First-principles data

a shorted capacitor of polar (Pca21) Hf0.5Zr0.5O2 (001) between Ti-ended TiN(111) electrodes (8 cation planes thick, ordered alloy, rock-salt TiN strained to fit the film, abrupt single-domain model, polarization counted from cubic fluorite, with 1 O removed for each outermost cation at its top interface, polarized away from the top interface, at the interface that the polarization points toward) was studied in r2SCAN+rVV10 (remark: not checked against measurements; the film became distorted at an interface; the film reconstructed here), where its areal number density of film Zr to electrode Ti contacts equals 13.9 per nm², its length of the shortest contact between zirconium in the film and titanium in the electrode equals 2.89 angstrom and its mean separation of film Zr and electrode Ti atoms in contact across the interface equals 3.37 angstrom.